Simulation summary

1. cubic sodium tetraselenoantimonate, ion: Na, by: vacancy, directions: 1: a learned potential (on structures that it relaxed and DFT didn't) Na vacancy migration barrier from a machine-learned potential 0.06 eV